We ran r2SCAN ΔSCF on r2SCAN+rVV10 geometries on a Ti atom (bonded to 4 O, and to O of the surface) of intact adsorbed Ti(OMe)4 on Si(100)-2×1 surface saturated with H–Si–Si–OH dimers, all oriented the same way within a row (coverage = 0.85/nm2) (remark: not checked against measurements; the surface is metastable, as it has a lower form; at best metastable, as a reacted form is lower; less sure, as electrons probably drifted into a level that the hole pulls down; less sure for a transition metal in a compound) and found that its core-level Ti 2p3/2 binding-energy shift (relative to Ti bonded to 4 O in gaseous Ti(OMe)4) is -0.81 eV and its final-state (screening) part of the Ti 2p3/2 shift (relative to Ti bonded to 4 O in gaseous Ti(OMe)4) is -1.31 eV.

When a Ti atom (bonded to 4 I, and to Ru of the surface) of intact adsorbed TiI4 on bare (0001)-oriented ruthenium surface (coverage = 0.99/nm2) is calculated with PBEsol ΔSCF on r2SCAN+rVV10 geometries (remark: not checked against measurements; partly dissociated, with a bond stretched by over 18%; at best metastable, as a reacted form is lower; less sure for a transition metal in a compound), the core-level Ti 2p3/2 binding-energy shift (relative to Ti bonded to 4 I in gaseous titanium tetraiodide, after adding the adsorbate-free surface's work function) is -3.39 eV.

When a surface Ti atom (bonded to 7 Si, and to N of the adsorbate; 0.2 Å above the adsorbate-free surface's top heavy atom) beside reacted HfCp(NMe2)3 (split into C6H18HfN3 (on Si and Ti) and C5H5 (on Ti)) on bare C54-phase TiSi2(001) (coverage = 0.64/nm2) is calculated with RPBE ΔSCF on r2SCAN+rVV10 geometries (remark: its lab check passed, but had no case like this; the thin slab distorts; the surface is metastable, as it has a lower form; other products may be lower), the Ti 2p3/2 relative binding energy (substrate line set to zero) is 0.64 eV.

We ran HSE06 ΔSCF on r2SCAN+rVV10 geometries on a Ti atom (in C9H21O3Ti; bonded to 3 O, and to 2 O of the surface) of the adsorbed product of the step Ti(OiPr)4 → Ti(OiPr)3* + OiPr* on TiO2(101) (anatase, clean surface) (coverage = 0.86/nm2) (remark: its lab check passed, but had no case like this; the product may have lower forms; less sure for a transition metal in a compound) and found that its Ti 2p3/2 relative binding energy (substrate line set to zero) is -0.10 eV.

We ran PBEsol ΔSCF on r2SCAN+rVV10 geometries on a surface Ti atom (bonded to 3 N, and to 2 O of the adsorbate; 0.9 Å above the adsorbate-free surface's top heavy atom) beside intact adsorbed RuO4 on TiN(111), with a full layer of NH in the places of the next N (coverage 1.08 per nm²) (remark: its lab check passed, but had no case like this; an idealized termination; a bond of the surface opens) and found that its Ti 2p3/2 relative binding energy (substrate line set to zero) is 0.73 eV.